Computed values

| Crystal | Space group | Functional | Remark | Energy of mixing from InSb and AlSb in the Cmcm structure [meV/atom] |
|---|---|---|---|---|
| orthorhombic AlIn2Sb3 | Imm2 | SOGGA | doubtful: it includes the strain energy of another functional's geometry | 20.50 |